crystal & space group & system & theory & remark & result \\
\hline
ordered Sc$_{0.5}$In$_{0.5}$N & #156 & - & r2SCAN+D3(BJ) & doubtful & hole mass (harmonic mean over directions) 0.590 m_e \\
WMoSe4 & Pmma & sheet, 1 layer & PBE+D3(BJ) & - & hole mass (harmonic mean over directions) 0.551 m_e \\
ScInGe$_{2}$O$_{7}$ & #5 & - & LDA & - & hole mass (harmonic mean over directions) 1.488 m_e \\
brucite MgH2O2 & P-3m1 & sheet, 2 layers & rev-vdW-DF2 & - & hole mass (harmonic mean over directions) 1.036 m_e \\
InSbSe3 & R3m & - & LDA & doubtful: the gap is so narrow that the bands may be inverted & hole mass (harmonic mean over directions) 0.302 m_e \\
CsRbSnCl$_{6}$ & #216 & - & PBE & doubtful & hole mass (harmonic mean over directions) 2.024 m_e \\
SnHfGeSiO$_{8}$ & #6 & - & LDA & - & hole mass (harmonic mean over directions) 1.720 m_e \\
Cs$_{4}$F$_{2}$ICl & #83 & - & mBJ & doubtful & hole mass (harmonic mean over directions) 1.091 m_e \\
ordered YSc$_{0.5}$In$_{0.5}$Al$_{4}$N$_{6}$ & #8 & - & TPSS & - & hole mass (harmonic mean over directions) 1.497 m_e \\
NaSbSeTe & #160 & - & SCAN & doubtful & hole mass (harmonic mean over directions) 0.476 m_e \\
SnGeSSe & Pmc21 & sheet, 3 layers & GLLB-SC & - & hole mass (harmonic mean over directions) 0.327 m_e \\
ordered ZnSn$_{0.5}$Si$_{0.25}$Ge$_{0.25}$N$_{2}$ & #1 & - & GLLB-SC & - & hole mass (harmonic mean over directions) 0.508 m_e \\
ordered Mg$_{0.2}$Zn$_{0.8}$S$_{0.2}$Se$_{0.8}$ & #160 & - & r2SCAN & - & hole mass (harmonic mean over directions) 0.374 m_e \\
TiSnP2N6 & Imm2 & - & r2SCAN & - & hole mass (harmonic mean over directions) 0.897 m_e; shear modulus (Hill average) 44.81 GPa; Young's modulus (Hill average) 124.0 GPa; highest zone-centre vibration of the computed cell 1093 cm⁻¹; Poisson's ratio (Hill average) 0.384; longitudinal speed of sound in a polycrystal 7.806 km/s \\
Mg$_{2}$ZnCd$_{3}$SSe$_{5}$ & #156 & - & r2SCAN+rVV10 & - & hole mass (harmonic mean over directions) 0.433 m_e; energy of mixing from Mg2Zn4SSe5 and Mg2Cd4SSe5 in the P3m1 structure 20.48 meV/atom \\
Hf3S5Se & R3 & sheet, 3 layers & LDA & - & hole mass (harmonic mean over directions) 0.224 m_e \\
ordered AlTa$_{0.5}$Nb$_{0.5}$O$_{4}$ & #8 & - & RPBE & - & hole mass (harmonic mean over directions) 2.852 m_e \\
Mg$_{3}$Cd$_{2}$Be$_{3}$S$_{8}$ & #35 & - & TPSS & doubtful & hole mass (harmonic mean over directions) 0.628 m_e \\
Ca2MgCdSi4O12 & C2 & - & LDA & - & hole mass (harmonic mean over directions) 2.429 m_e; energy of mixing from CaMgSi2O6 and CaCdSi2O6 in the C2/c structure 6.585 meV/atom \\
Li$_{2}$NbBiO$_{6}$ & #148 & - & PBEsol & - & hole mass (harmonic mean over directions) 2.014 m_e; shear modulus (Hill average) 77.53 GPa; Young's modulus (Hill average) 193.4 GPa; elastic constant C11 228.1 GPa; elastic constant C12 56.10 GPa \\
Ga₄InAlN₆ & Cmm2 & - & rVV10 & doubtful & hole mass (harmonic mean over directions) 0.998 m_e \\
CdZn3O4 & Cm & - & PBEsol & doubtful: the gap is so narrow that the bands may be inverted & hole mass (harmonic mean over directions) 0.206 m_e \\
ordered Cd$_{0.25}$Mg$_{0.75}$Se$_{0.25}$Te$_{0.5}$S$_{0.25}$ & #25 & - & LDA & - & hole mass (harmonic mean over directions) 0.598 m_e; shear modulus (Hill average) 13.91 GPa; Young's modulus (Hill average) 38.00 GPa; highest zone-centre vibration of the computed cell 321.9 cm⁻¹; Poisson's ratio (Hill average) 0.366; longitudinal speed of sound in a polycrystal 4.039 km/s \\
Bi2SeS2 & Pnma & - & PBE & - & hole mass (harmonic mean over directions) 1.464 m_e \\
HfSnPt2S8 & C2/m & - & rev-vdW-DF2 & - & hole mass (harmonic mean over directions) 0.612 m_e \\
ordered ZrBr$_{1.5}$Cl$_{2.5}$ & #1 & - & PBE+D3(BJ) & doubtful & hole mass (harmonic mean over directions) 3.188 m_e \\
Ba4HfZrPb2O12 & I4/mmm & - & PBEsol & doubtful & hole mass (harmonic mean over directions) 0.689 m_e \\
ordered Hf$_{0.25}$Zr$_{0.75}$O$_{2}$ & #121 & - & r2SCAN & doubtful & hole mass (harmonic mean over directions) 1.556 m_e \\
ordered Ba$_{3}$Sn$_{0.5}$Si$_{0.5}$O$_{5}$ & #121 & - & PBEsol & doubtful & hole mass (harmonic mean over directions) 1.149 m_e \\
6R-lead iodide & - & - & revPBE+D3(BJ) & - & hole mass (harmonic mean over directions) 0.658 m_e \\
YScInN$_{3}$ & #44 & - & PBE & - & hole mass (harmonic mean over directions) 0.628 m_e; shear modulus (Hill average) 96.04 GPa; Young's modulus (Hill average) 241.7 GPa; Poisson's ratio (Hill average) 0.259; longitudinal speed of sound in a polycrystal 6.940 km/s \\
BiNbS$_{2}$Se$_{2}$ & #6 & - & r2SCAN+rVV10 & doubtful: the gap is so narrow that the bands may be inverted & hole mass (harmonic mean over directions) 0.312 m_e \\